Computed values

With r2SCAN-D4/SMD//B3LYP-D4 with no outer waters, we obtain for the aqueous conversion of [SrF(H2O)7]⁺ (distorted square antiprismatic, singlet) to [SrF(H2O)6]⁺ (pentagonal bipyramidal, singlet) (balanced by liquid water) (remark: not checked against measurements) a ΔG°(25 °C) of 14.9 kJ/mol.
With PBE0-D3(BJ)/SMD//B3LYP-D4 with no outer waters, we obtain for the aqueous conversion of [NbO(O2)2(OH)]²⁻ (roughly pentagonal pyramidal, singlet, ligand bound by 4 O) to [Nb(O2)2(OH)3]²⁻ (pentagonal bipyramidal, singlet, ligand bound by 4 O) (balanced by liquid water; ligand, in any protonation state: peroxide) (remark: not checked against measurements) a ΔG°(25 °C) of 30.5 kJ/mol.
Calculations on the aqueous conversion of [Co(C2H3O2)(H2O)5]⁺ (octahedral, quartet, ligand bound by 1 carboxyl O) to [Co(C2H3O2)(H2O)3]⁺ (trigonal bipyramidal, quartet, ligand bound by 2 carboxyl O) (balanced by liquid water; ligand, in any protonation state: acetate) with ωB97M-V/SMD//B3LYP-D4 with no outer waters (remark: not checked against measurements) yield a ΔG°(25 °C) of 16.7 kJ/mol.
With LC-ωPBE-D3(BJ)/SMD//B3LYP-D4 with no outer waters, we obtain for the aqueous conversion of [SrCl(OH)(H2O)5] (distorted pentagonal bipyramidal, singlet) to [SrCl(OH)(H2O)3] (trigonal bipyramidal, singlet) (balanced by liquid water) (remark: not checked against measurements) a ΔG°(25 °C) of 13.3 kJ/mol.
Calculations on the aqueous conversion of [YF4(H2O)3]⁻ (distorted capped trigonal prismatic, singlet) to [YF4(H2O)]⁻ (trigonal bipyramidal, singlet) (balanced by liquid water) with r2SCAN-D4/SMD//B3LYP-D4 with no outer waters (remark: not checked against measurements) yield a ΔG°(25 °C) of -1.9 kJ/mol.
With ωB97M-V/SMD//B3LYP-D4 with 12 explicit outer waters and a learned potential's vibrations, we obtain for the aqueous conversion of [In(C2HO4)(H2O)6]²⁺ (capped trigonal prismatic, singlet, ligand bound by 1 carboxyl O, protonated at carboxyl O) to [In(C2HO4)(H2O)4]²⁺ (octahedral, singlet, ligand bound by 2 carboxyl O, protonated at carboxyl O) (balanced by liquid water; ligand, in any protonation state: oxalate) (remark: not checked against measurements; unsure by about 10 kJ/mol) a ΔG°(25 °C) of 2.0 kJ/mol.
Calculations on the aqueous-phase transformation of the distorted octahedral complex [ZrBr(OH)3(H2O)2] into the trigonal bipyramidal complex [ZrBr(OH)3(H2O)] (both singlets) (balanced by liquid water) with PBE0-D3(BJ)/SMD//B3LYP-D4 with no outer waters (remark: not checked against measurements) yield a ΔG°(25 °C) of 21.1 kJ/mol.
Calculations on the aqueous conversion of [Cu(C7H5O2)(H2O)5]⁺ (octahedral, doublet, ligand bound by 1 carboxyl O) to [Cu(C7H5O2)(H2O)4]⁺ (square pyramidal, doublet, ligand bound by 1 carboxyl O) (balanced by liquid water; ligand, in any protonation state: benzoate) with ωB97M-V/SMD//B3LYP-D4 with no outer waters (remark: not checked against measurements) yield a ΔG°(25 °C) of 1.8 kJ/mol.
Calculations on the aqueous conversion of [VO2Cl(H2O)3] (distorted octahedral, singlet) to [VOCl(OH)2] (tetrahedral, singlet) (balanced by liquid water) with PBE0-D3(BJ)/SMD//B3LYP-D4 with no outer waters (remark: not checked against measurements) yield a ΔG°(25 °C) of -34.4 kJ/mol.
Calculations on the aqueous conversion of [Co(C6H4O2)(OH)(H2O)]⁻ (distorted tetrahedral, quartet, ligand bound by 2 phenolic O) to [Co(C6H5O2)(OH)2(H2O)]⁻ (tetrahedral, quartet, ligand bound by 1 phenolic O, protonated at phenolic O) (balanced by liquid water; ligand, in any protonation state: catecholate) with ωB97M-V/SMD//B3LYP-D4 with no outer waters (remark: not checked against measurements) yield a ΔG°(25 °C) of 30.6 kJ/mol.
Calculations on the aqueous conversion of [NiF3(OH)(H2O)2]²⁻ (octahedral, triplet) to [NiF3(OH)(H2O)]²⁻ (square pyramidal, triplet) (balanced by liquid water) with ωB97M-V/SMD//B3LYP-D4 with 12 explicit outer waters and a learned potential's vibrations (remark: not checked against measurements; unsure by about 10 kJ/mol; a species may have a lower form) yield a ΔG°(25 °C) of 36.0 kJ/mol.
With PBE0-D3(BJ)/SMD//B3LYP-D4 with no outer waters, we obtain for the aqueous conversion of [Co(C2H3O3)(H2O)4]⁺ (octahedral, quartet, ligand bound by 1 alcohol OH and 1 carboxyl O, protonated at coordinated alcohol O) to [Co(C2H3O3)(H2O)3]⁺ (trigonal bipyramidal, quartet, ligand bound by 1 alcohol OH and 1 carboxyl O, protonated at coordinated alcohol O) (balanced by liquid water; ligand, in any protonation state: glycolate) (remark: not checked against measurements) a ΔG°(25 °C) of 12.6 kJ/mol.